RbF3 in P212121 by r²SCAN -> avg. Bader charge (Rb) 0.93 e, avg. Bader charge (F) -0.31 e
LiAc2HS3 in Immm by r²SCAN -> avg. Bader charge (Li) 0.88 e, avg. Bader charge (Ac) 2.08 e, avg. Bader charge (H) -0.71 e, avg. Bader charge (S) -1.44 e
Y3Zr2NbN6 in C2/m by r²SCAN -> avg. Bader charge (Y) 1.82 e, avg. Bader charge (Zr) 2.13 e, avg. Bader charge (Nb) 1.84 e, avg. Bader charge (N) -1.93 e
Ba2Pd6BiP in Pmmn by r²SCAN -> avg. Bader charge (Ba) 1.33 e, avg. Bader charge (Pd) -0.42 e, avg. Bader charge (Bi) -0.10 e, avg. Bader charge (P) -0.04 e
Mg3ZrAg4 in P4/mmm by r²SCAN -> avg. Bader charge (Mg) 1.55 e, avg. Bader charge (Zr) 1.29 e, avg. Bader charge (Ag) -1.48 e
Mn2OF3 in Pnma by r2SCAN+U -> avg. Bader charge (Mn) 1.79 e, avg. Bader charge (O) -1.19 e, avg. Bader charge (F) -0.80 e
VNiSb in P4/nmm by r²SCAN -> avg. Bader charge (V) 0.79 e, avg. Bader charge (Ni) -0.51 e, avg. Bader charge (Sb) -0.28 e
ScTa3Ru4 in Pmmm by r²SCAN -> avg. Bader charge (Sc) 1.54 e, avg. Bader charge (Ta) 1.19 e, avg. Bader charge (Ru) -1.28 e